a Ga vacancy near the interface of pseudomorphic In0.5Ga0.5As on InP(001), 2.3 Å into the In0.5Ga0.5As from interface 1, at a site bonded to 4 As by HSE06 hybrid DFT (remark: one site in one model; a metastable level; the defect moves or rebonds away from this site; not converged with the cell's size; this method missed its lab check; includes rebonding) -> vertical charge transition level above the In0.5Ga0.5As VBM (charge -2 → -1) 0.12 eV, E_rel (q: -2 → -1, after the vertical transition) 0.08 eV, configuration-coordinate difference ΔQ between the -1 and -2 charge states 17.3 amu^½ Å
Ga substituting for one Ti atom at a depth of 4.5 Å in Ti(0001) by BEEF-vdW on rescaled rev-vdW-DF2 geometries (remark: the same calculation in rev-vdW-DF2 missed its lab check on pure metals; magnetic, but relaxed without spin) -> ΔE for host + GaH3(g) → host with Ga in place of one Ti + 3/2 H2(g) + Ti(s) -2.46 eV